Computed values

a learned potential (on structures that it relaxed and DFT didn't) gives VReO6 in R3 (ion: H, by: interstitial, directions: 3) a MLIP hydrogen interstitial migration energy for three-dimensional diffusion of 0.85 eV.